Calculated properties

Formula  Space group  Case  Functional  Remark  Result
α-WP<sub>2</sub>  -  r2SCAN-optimized geometry with lattice parameters b < c < a  HSE06 hybrid DFT  -  ρ·λ (constant-MFP model, with ρ taken as 3/Tr σ) 38.5 ×10⁻¹⁶ Ω m²
α-cristobalite-type SiO<sub>2</sub>(101) with 4.9 CH<sub>3</sub>/nm² attached to surface silicon atoms  -  O atom (in C5H8O2; bonded to H and C; donating an H bond to O) of reacted acetylacetone (enol) (turned into C6H11O2 (with CH3 from the slab, on Si)), θ = 0.61 nm⁻²  r2SCAN on r2SCAN+rVV10 geometries  other products may be lower  Bader atomic charge q(O) in the electronic ground state -1.29 e; QTAIM charge of O in the presence of the core hole, including the hole's charge -0.78 e; core-hole-induced increase in the adsorbate's Bader electron count (overestimates CT) 0.16
hexagonal La2O3  P-3m1  vacancy of O next to a vacancy of O, charge +1, spin 1/2, on the O site with 6 La at a mean 2.73 Å and the O site with 4 La at a mean 2.39 Å, about Cs symmetry, nucleus: La with 6 O at 2.35 to 2.71 Å, with the most spin  PBEsol on HSE06 geometries  -  site spin magnetisation (Voronoi-cell integration) 0.148 electrons
γ-InSe  R3m, no. 160  W in an interstitial position  HSE06 hybrid DFT  a lower state may be missing; spin-orbit coupling matters here, and is left out; less sure for a partly filled d or f shell; a charge may not be stable; this method missed its lab check  (0/−) acceptor level above the valence band 1.08 eV; (0/−) acceptor level below the conduction band 0.07 eV
gas-phase reaction Sb(OtBu)3 + H2O → Sb(OH)(OtBu)2 + tBuOH  -  -  PBE0-D3(BJ)  -  imaginary frequency of the transition state (absolute value) 414 cm⁻¹; r‡(O···H), breaking 1.344 Å; r‡(Sb···O), breaking 2.173 Å; length of the incipient O-H bond at the first-order saddle point 1.095 Å; length of the incipient Sb-O bond at the first-order saddle point 2.213 Å
amorphous mixed oxide of indium, gallium and zinc in the atomic proportions 3:1:1  -  In atom (bonded to 5 O; 3.41 Å from the defect) at interstitial H (charge +1; as a hydroxyl; nearest metals In at 2.4 Å, In at 2.8 Å, Zn at 2.8 Å, In at 2.8 Å and In at 2.9 Å)  r2SCAN meta-GGA  such values missed their lab check, which had only other elements; a learned potential made the glass  QCC C_Q for In-115 -82 MHz; asymmetry parameter of the nuclear quadrupole interaction 0.50
TiAl<sub>3</sub>  I4/mmm, no. 139  Ge replacing Al, most stable of the symmetry-inequivalent sites  optB86b-vdW on r2SCAN geometries  not checked against measurements  Ge impurity formation energy, referenced to bulk Ge and bulk Al -0.17 eV
Cl at the coincidence interface of Ir(111) with Si-terminated 3C-SiC(111)  -  one solute atom per 0.77 nm², matched at 4:3 surface cells, rotated by 30°, SiC strained by 1.9% and 1.9%  DFT (PBEsol)  the same calculation in r2SCAN missed its lab check; an idealized interface, with no sites tried inside the SiC; the conductor would break within itself first; includes a transfer of charge that parted faces wouldn't have  Rice-Wang strengthening energy per solute atom (positive = strengthening, negative = embrittling), solute remaining on the SiC surface -5.73 eV
amorphous mixed oxide of indium, gallium and zinc in the atomic proportions 2:1:1  -  In atom (neighbours O at 2.07, 2.15, 2.18, 2.19 and 2.27 Å; nearest metal In at 3.15 Å; 2.11 Å from the defect) at an O vacancy (charge +1; the missing O was bonded to 2 In and 1 Ga; nearest metals In at 2.0 Å, In at 2.1 Å, Ga at 2.8 Å, Zn at 3.7 Å and Ga at 3.8 Å)  HSE06 on r2SCAN geometries  a learned potential made the glass; this form is never the stable one in HSE06  s-projected atomic spin population (PAW sphere) 0.019 electrons; p-electron spin moment of the atom within its PAW sphere 0.018 electrons; local d spin magnetization in the PAW sphere 0.006 electrons
4H-SiC  -  N in an interstitial position adjacent to Ti replacing Si, 4H polytype, charge -1, Cs symmetry, local vibrational mode: the 2nd highest of 4, an asymmetric Si-N-Ti stretch  PBEsol at r2SCAN's lattice  -  harmonic vibrational frequency 1008 cm⁻¹
polar orthorhombic (Pca21) Hf0.5Zr0.5O2 with Y on 6.25% of the cation sites and compensating vacancies on 1.56% of the O sites  -  (111) film at -1% biaxial strain, one quasi-random Hf15Zr15Y2O63 cell  DFT (PBEsol)  not checked against measurements  lattice parameter a 5.224 Å; b-axis length 5.034 Å; cell length c 5.077 Å
gaseous SiFI2⁺  -  singlet, cation of: fluorodiiodosilyl radical  ωB97X-D3(BJ)  -  Si–F separation 1.555 Å; center–ligand internuclear distance R(Si–I) 2.296 Å; angle between the Si–F and Si–I bonds 117 degrees; iodine–silicon–iodine angle 127 degrees
isolated neutral Ru–Tl diatomic system  -  lowest of the calculated electronic states  scalar-relativistic r2SCAN  -  energy of the second-lowest electron configuration found relative to the lowest at r = 2 Å 0.25 eV; energy of the second-lowest electron configuration found relative to the lowest at r = 2.2 Å 0.37 eV; energy of the second-lowest electron configuration found relative to the lowest at r = 2.4 Å 0.01 eV
amorphous InGaZnO4 (cooled at 3 K/ps)  -  Ga atom (bonded to 4 O; 2.71 Å from the defect) at interstitial H (charge -1; as H on metal; nearest metals Zn at 1.5 Å, Ga at 2.5 Å, Ga at 2.7 Å, In at 2.9 Å and Ga at 3.0 Å)  r2SCAN meta-GGA  such values missed their lab check; a learned potential made the glass; usually not the lowest form at this charge; includes a lasting rearrangement of the glass  ⁷¹Ga C_Q 11.1 MHz; asymmetry parameter of the nuclear quadrupole interaction 0.48
the gas-phase ligand exchange AlCl3 + SiH(CH3)3 → AlHCl2 + SiCl(CH3)3  -  -  ωB97X-D3(BJ)  -  singlet TS entropy relative to isolated reactants (T = 298 K, p = 1 bar) -160.1 J/(mol K); ΔE<sub>ZPE</sub> (singlet TS minus separated reactants) 4.1 kJ/mol
bare W(110) substrate  -  ordered monolayer of the carboxylic acid C12H24O2 (R-COOH → RCOO* + ½ H2, R = undecyl)  optB88-vdW on rev-vdW-DF2 geometries  this kind of calculation missed its lab check; at one density or more, a carboxylate has bent over, and binds through its carbon too  grafting density giving the lowest per-molecule energy (of 3.54, 4.04 and 4.72) 3.54 molecules/nm²
the gas-phase abstraction Ru(C2H5)Cp(CO)2 + OH → Ru(C2H4)Cp(CO)2 + H2O  -  -  ωB97X-D3(BJ)  -  entropy of reaction at 298 K and 1 bar 17.9 J/(mol K); change in zero-point energy on reaction -5.5 kJ/mol
alpha-Al<sub>2</sub>O<sub>3</sub>  R-3c, no. 167  N replacing O adjacent to C replacing Al, charge -1, spin 1/2, about C1 symmetry, nucleus: Al with 6 O at 1.75 to 2.13 Å, 3.12 Å from the atom with the most spin  DD-PBE0 on HSE06 geometries  this charge is never the stable one; the isotropic part lacks core polarization  isotropic component of the aluminum-27 hyperfine interaction 17.1 MHz; ²⁷Al dipolar hyperfine coupling b (A<sub>∥</sub> = a<sub>iso</sub> + 2b) 1.39 MHz
Ge(100)-(2×1) surface made up of H–Ge–Ge–OH dimers with all OH groups on one side of the row  -  band of the Ge-O stretch of OH bonded to Ge (one mode per cell) at the reacting site after the step O-H* + Hf(NMe2)4 → O-Hf(NMe2)3* + HNMe2, slab model with a cell area of 1.3 nm²  DFT (PBEsol)  the product may have lower forms  harmonic frequency 668 cm⁻¹
ordered Ga<sub>0.125</sub>Al<sub>0.875</sub>N  Cm, no. 8  Er replacing Ga, ordered compound, μ<sub>i</sub> set to the pure elements  rev-vdW-DF2 with HSE06 band edges  the guest's 4f shell is frozen; not checked against measurements  defect formation energy with E<sub>F</sub> halfway between the VBM and CBM -0.38 eV; most stable charge state with the Fermi level at midgap 0.00 e
reaction AlH3(N(CH3)3)* → AlH3* + N(CH3)3* on Al-terminated θ-CuAl2(001) precovered with 2.2 dmap per nm²  -  1.83 nm² cell, dmap: 1-dimethylamino-2-propoxide  RPBE//rev-vdW-DF2  the surface itself rearranges; no saddle, and the path may rise further; the top lies below the separated reactants or products  peak energy of the proposed reaction pathway with respect to the gaseous reactant 0.24 eV
hydroxylated monoclinic HfO<sub>2</sub>(-111), OH_t = 2.3 nm⁻² and OH_br = 2.3 nm⁻² (t = terminal, br = bridging)  -  etch step *Hf + *OH + HF(g) → *Hf-F + H2O(g) (HF turning OH into H2O), in-plane supercell area: 1.31 nm2  HSE06-D3(BJ)//r2SCAN+rVV10  not checked against measurements; a barrierless path may exist; a higher saddle may lie on the way; a lower path may exist; the saddle covers only a later part of the step; the saddle covers only part of the step  reverse barrier from the adsorbed products 0.04 eV
dissociation step Mo(NH<sub>3</sub>)Br<sub>4</sub>(ad) → MoBr<sub>4</sub>(ad) + NH<sub>3</sub>(ad) on β-Mo<sub>2</sub>N(001) with mixed Mo/N termination  -  -  RPBE//rev-vdW-DF2  this method puts whole depositions too far uphill; the program warned about an electronic state  energy change of the surface reaction, each species adsorbed on its own -0.35 eV
CH3NH adsorbed on Mo(110)  -  -  optB88-vdW//rev-vdW-DF2  the same calculation in rev-vdW-DF2 missed its lab check  E<sub>f</sub> [CH<sub>4</sub>(g)/NH<sub>3</sub>(g)/H<sub>2</sub>(g) reference] -0.39 eV
titanium-doped tetragonal-phase HfO<sub>2</sub> (P42/nmc), doping level 12.5% of cation sites  -  epitaxially strained to the (111) plane of the polar phase at 0% biaxial strain, in its own lowest-energy orientation, single Hf<sub>28</sub>Ti<sub>4</sub>O<sub>64</sub> SQS  r2SCAN+rVV10  not checked against measurements; the tetragonal cell is distorted, and is tetragonal only on average  average high-frequency dielectric constant ε<sub>∞</sub> 4.88
Ga-doped layered hexagonal Al<sub>0.67</sub>Sc<sub>0.33</sub>N (8.33% of cation sites, layers held flat)  -  epitaxially strained to the (0001) plane of the wurtzite phase at +3% biaxial strain, single Al<sub>28</sub>Sc<sub>16</sub>Ga<sub>4</sub>N<sub>48</sub> SQS  r2SCAN+rVV10  not checked against measurements  energy referenced to the wurtzite film 82.5 meV per formula unit
amorphous mixed oxide of indium, gallium and zinc in the atomic proportions 3:1:2  -  O atom (bonded to 1 In, 1 Ga and 2 Zn; 3.72 Å from the defect) at interstitial H (charge -1; as a hydroxyl; nearest metals Ga at 2.5 Å, In at 2.8 Å, Zn at 2.8 Å, Zn at 3.2 Å and Ga at 3.3 Å)  HSE06 on r2SCAN geometries  such values missed their lab check; a learned potential made the glass; it may ionize in a larger cell; metals trap two of the electrons, and in HSE06 such forms are almost never as stable as charge +1; the sign means little, as η is near 1  NQCC C_Q for ¹⁷O -1.91 MHz
formation of dmap* and SiI<sub>2</sub>* from SiI<sub>2</sub>OCH(CH<sub>2</sub>N(CH<sub>3</sub>)<sub>2</sub>)(CH<sub>3</sub>)* on the NiSi(111) surface terminated by Ni and Si  -  dmap: 1-dimethylamino-2-propoxide  harmonic transition-state theory on optB88-vdW//rev-vdW-DF2  the same calculation in rev-vdW-DF2 missed its lab check on barriers; the surface itself rearranges; a bond is so stretched that an adsorbate may be little more than its pieces  log10 of the reverse rate constant in s⁻¹ at 300 °C, per site at unit coverages 4.0
rutile (001) TiO<sub>2</sub>/SiO<sub>2</sub> SL  -  sublayers of 7 and 1 cation planes, stress-free C2/m structure, axes as in undistorted rutile, ordered a ≤ b  PBEsol on r2SCAN+rVV10 geometries  not checked against measurements  ⟨Z*<sub>aa</sub>⟩ of Ti 5.96 e; mean Born charge of titanium in the b direction 5.96 e; site-averaged BEC of Ti along c 7.21 e; ⟨Z*<sub>aa</sub>⟩ of Si 4.66 e; mean Born charge of silicon in the b direction 4.66 e; site-averaged BEC of Si along c 5.53 e
clean In<sub>2</sub>O<sub>3</sub>(111), bixbyite (D5_3) structure  -  reaction In* + SiBr4(g) → [1 Si in In's place, with 1 Br adsorbed]* + InBr3(g) at a top In atom (originally bonded to 5 O), in-plane supercell area: 1.78 nm2  rev-vdW-DF2//r2SCAN+rVV10  not checked against measurements  energy of reaction for the conversion -2.86 eV
gas-phase reaction C6H5NH2 + cyclo[OSiH2OSiH2OSiH2] → C6H5NHSiH2OSiH2OSiH2OH  -  second reactant: a molecular model of a siloxane ring of three Si; surface modeled: silica  ωB97M-V//ωB97X-D3(BJ)  -  κ<sub>Eck</sub> at 100 °C for the highest-lying TS 1; κ<sub>Eck</sub> at 200 °C for the highest-lying TS 1; κ<sub>Eck</sub> at 300 °C for the highest-lying TS 1; κ<sub>Eck</sub> at 400 °C for the highest-lying TS 1
the gas-phase dissociative electron attachment e⁻ + PdMe2 → PdMe + CH3⁻  -  -  ωB97M-V//ωB97X-D3(BJ)  not checked against measurements  thermochemical reaction threshold ΔE(0 K) 1.96 eV